Computed values

1. InAlAs$_{2}$ in R3m, No. 160, antisite As on the In sublattice, growth conditions most conducive to defect formation: r2SCAN+rVV10 with HSE06 band edges formation energy with Fermi level in mid gap 1.36 eV